crystal, space group, functional, lattice thermal conductivity along a at 300 K by the Boltzmann equation in r2SCAN [W/(m K)], lattice thermal conductivity along b at 300 K by the Boltzmann equation in r2SCAN [W/(m K)], lattice thermal conductivity along c at 300 K by the Boltzmann equation in r2SCAN [W/(m K)], free path beyond which half of the heat is carried at 300 K by the Boltzmann equation in r2SCAN [nm], mean lattice thermal conductivity with one isotope of each element at 300 K by the Boltzmann equation in r2SCAN [W/(m K)], share of the heat-carrying phonons' scattering that is by four-phonon collisions at 300 K by the Boltzmann equation in r2SCAN [%]
cubic Sr6SnO8, No. 225, r2SCAN meta-GGA, 5.39, 5.39, 5.39, 54.6, 5.42, 5.4